r2SCAN+D3(BJ) predicts that HfZrVTe4Se2 in P1 has a density of 6.673 g/cm³, a mean distance to the nearest neighbour of 2.684 Å, a lattice constant a of 6.564 Å, a lattice constant b of 6.616 Å, a lattice constant c of 7.518 Å and a mean distance from Te to its 3 nearest neighbours of 2.840 Å.
r2SCAN meta-GGA predicts that RuPd3Si4 in Pm has a density of 7.712 g/cm³, a mean distance to the nearest neighbour of 2.426 Å, a lattice constant a of 5.653 Å, a lattice constant b of 3.201 Å, a lattice constant c of 6.339 Å and a β of the conventional cell of 90.08 °.
r2SCAN meta-GGA predicts that Ag7AuSn in Imm2 has a density of 11.00 g/cm³, a mean distance to the nearest neighbour of 2.895 Å, a lattice constant a of 4.132 Å, a lattice constant b of 8.874 Å, a lattice constant c of 8.814 Å and a mean distance from Au to its 12 nearest neighbours of 2.930 Å.
r2SCAN meta-GGA gives FeCo3N4 in P-43m a density of 6.394 g/cm³, a mean distance to the nearest neighbour of 1.814 Å, a lattice constant a of 4.217 Å, a mean distance from Co to its 4 nearest neighbours of 1.834 Å and a mean distance from Fe to its 4 nearest neighbours of 1.802 Å.
r2SCAN meta-GGA predicts that V3WB8 in P6/mmm has a density of 7.297 g/cm³, a mean distance to the nearest neighbour of 1.913 Å, a lattice constant a of 6.022 Å, a lattice constant c of 3.066 Å, a mean distance from V to its 12 nearest neighbours of 2.311 Å and a mean distance from W to its 12 nearest neighbours of 2.338 Å.
DFT (PBEsol) predicts that SrEuAu2Zn4Ge2 in Amm2 has a density of 8.813 g/cm³, a mean distance to the nearest neighbour of 2.676 Å, a lattice constant a of 5.965 Å, a lattice constant b of 5.998 Å, a lattice constant c of 10.96 Å and a mean distance from Eu to its 16 nearest neighbours of 3.354 Å.
r2SCAN meta-GGA gives Hf3Ir3Co3Al2In in Imm2 a density of 13.18 g/cm³, a mean distance to the nearest neighbour of 2.663 Å, a lattice constant a of 4.420 Å, a lattice constant b of 13.26 Å, a lattice constant c of 6.270 Å and a mean distance from Al to its 8 nearest neighbours of 2.680 Å.
r2SCAN meta-GGA gives Ag3Sn in P63/mmc a density of 9.726 g/cm³ and a mean distance from Sn to its 12 nearest neighbours of 3.000 Å. When Ag3Sn (Cu3Ti type (oP8), Pmmn) is measured, the density is 9.93 g/cm³.
r2SCAN meta-GGA predicts that ordered Ta0.75Nb0.25Sn2 in P422 has a density of 9.822 g/cm³, a mean distance to the nearest neighbour of 2.896 Å, a lattice constant a of 6.945 Å, a lattice constant c of 5.558 Å, a mean distance from Ta to its 10 nearest neighbours of 2.921 Å and a mean distance from Nb to its 10 nearest neighbours of 2.924 Å.
r2SCAN meta-GGA predicts that Cs2CeI6 in P-3m1 has a density of 4.494 g/cm³, a mean distance to the nearest neighbour of 3.274 Å, a lattice constant a of 8.451 Å, a lattice constant c of 6.974 Å and a mean distance from I to its nearest neighbour of 3.020 Å.
r2SCAN meta-GGA predicts that Zr8Si in I4/mmm has a density of 6.430 g/cm³, a mean distance to the nearest neighbour of 3.046 Å, a lattice constant a of 9.581 Å, a lattice constant c of 4.264 Å and a mean distance from Zr to its 12 nearest neighbours of 3.146 Å.
r2SCAN+rVV10 predicts that Cu2AgSn3Sb3 in R3 has a density of 7.524 g/cm³, a mean distance to the nearest neighbour of 2.638 Å, a lattice constant a of 7.183 Å, a lattice constant c of 14.17 Å, a mean distance from Cu to its 6 nearest neighbours of 2.634 Å and a mean distance from Ag to its 6 nearest neighbours of 2.816 Å.